Simulation summary

| crystal | symmetry | case | functional | result |
|---|---|---|---|---|
| Hg7CdS3Te5 | P1 | neutral sulfur vacancy (VS) (site 2 of 3), 32-atom cell | r2SCAN | largest atomic shift in the host crystal 2.233 Å |
| TaBi3O7 | C2221 | neutral oxygen interstitial (O_{i}), 44-atom cell, from the pure elements | r2SCAN | E_form 0.5 eV |